Calculated properties

amorphous InGaZnO4 (cooled at 270 K/ps), Ga atom (bonded to 5 O; 3.94 Å from the defect) at an O vacancy (charge +2; the missing O was bonded to 1 Ga and 2 Zn; nearest metals Ga at 2.0 Å, Ga at 3.0 Å, Zn at 3.0 Å, Zn at 3.0 Å and Ga at 3.1 Å) by r2SCAN (remark: not checked against measurements; a learned potential made the glass; includes a lasting rearrangement of the glass; without the cell's charged background, about 0.2 eV higher per unit of positive charge; with the core hole its sign may differ) → initial-state chemical shift of the Ga 1s binding energy from its mean in the defect-free film -0.14 eV, Ga 1s binding energy shift without final-state effects, relative to the same atom in the absence of the defect 0.17 eV